When BaBe2Cl6 [C2] is calculated with time-dependent LDA, the main EELS peak energy (TDDFT) is 23.4 eV. We ran time-dependent r2SCAN on aluminum diboride [P6/mmm] and found that its main EELS peak energy (TDDFT) is 22.5 eV. We ran time-dependent r2SCAN on TcNiIr [Cmcm] and found that its main EELS peak energy (TDDFT) is 30.0 eV. We ran time-dependent r2SCAN on hexagonal BaVSe3 and found that its main EELS peak energy (TDDFT) is 22.9 eV. We ran time-dependent LDA on CsLi2P [Pmmn] and found that its main EELS peak energy (TDDFT) is 18.8 eV. When Cs2LiAlBr6 [Fm-3m] is calculated with time-dependent LDA, the main EELS peak energy (TDDFT) is 20.0 eV. When Rb2KAlCl6 [Fm-3m] is calculated with time-dependent LDA, the main EELS peak energy (TDDFT) is 21.9 eV. We ran time-dependent r2SCAN on RuOs3AlSi3 [R3] and found that its main EELS peak energy (TDDFT) is 24.3 eV. When LuOsB4 [Cmmm] is calculated with time-dependent LDA, the main EELS peak energy (TDDFT) is 23.0 eV. We ran time-dependent r2SCAN on Mo9Al2Si [P4_2/mmc] and found that its main EELS peak energy (TDDFT) is 22.9 eV. When ZrCrB4 [Cmmm] is calculated with time-dependent LDA, the main EELS peak energy (TDDFT) is 23.1 eV. When Ru3Al2B2 [Cmmm] is calculated with time-dependent LDA, the main EELS peak energy (TDDFT) is 24.3 eV. We ran time-dependent LDA on Os2AlSi [Fm-3m] and found that its main EELS peak energy (TDDFT) is 24.5 eV. We ran time-dependent LDA on LiMgI3 [R3] and found that its main EELS peak energy (TDDFT) is 15.6 eV. When CeB2C [R-3m] is calculated with time-dependent LDA, the main EELS peak energy (TDDFT) is 31.0 eV. When RbAlS2 [C2/c] is calculated with time-dependent LDA, the main EELS peak energy (TDDFT) is 18.5 eV. We ran time-dependent LDA on LiHCl2 [Fdd2] and found that its main EELS peak energy (TDDFT) is 19.6 eV. We ran time-dependent r2SCAN on Mo5GeB2 [I4/mcm] and found that its main EELS peak energy (TDDFT) is 24.2 eV. When TaPt5Si [P4/mmm] is calculated with time-dependent LDA, the main EELS peak energy (TDDFT) is 27.8 eV. We ran time-dependent LDA on Zr5Ir3N [P6_3/mcm] and found that its main EELS peak energy (TDDFT) is 21.3 eV. We ran time-dependent LDA on ThMoB4 [Cmmm] and found that its main EELS peak energy (TDDFT) is 29.4 eV. When W2ReB2C2 [P6_3mc] is calculated with time-dependent r2SCAN, the main EELS peak energy (TDDFT) is 27.9 eV. We ran time-dependent LDA on LaRh2P2 [P4/nmm] and found that its main EELS peak energy (TDDFT) is 26.2 eV. When normal spinel magnesium aluminate is calculated with time-dependent r2SCAN, the main EELS peak energy (TDDFT) is 24.9 eV. When potassium hydrogen sulfide [R3m] is calculated with time-dependent LDA, the main EELS peak energy (TDDFT) is 25.6 eV. When osmium monoboride [I4_1md] is calculated with time-dependent LDA, the main EELS peak energy (TDDFT) is 29.6 eV. We ran time-dependent LDA on RbBCl4 [I4_1/a] and found that its main EELS peak energy (TDDFT) is 23.1 eV. We ran time-dependent LDA on lithium tetrachloroaluminate [Cmcm] and found that its main EELS peak energy (TDDFT) is 20.2 eV. We ran time-dependent LDA on pyrite-type silicon diphosphide [Pa-3] and found that its main EELS peak energy (TDDFT) is 20.2 eV. We ran time-dependent r2SCAN on CoBe [Pm-3m] and found that its main EELS peak energy (TDDFT) is 25.5 eV. We ran time-dependent LDA on K3SrSn [Cmcm] and found that its main EELS peak energy (TDDFT) is 7.4 eV. When Li2BeSiS4 [I-4] is calculated with time-dependent r2SCAN, the main EELS peak energy (TDDFT) is 19.3 eV.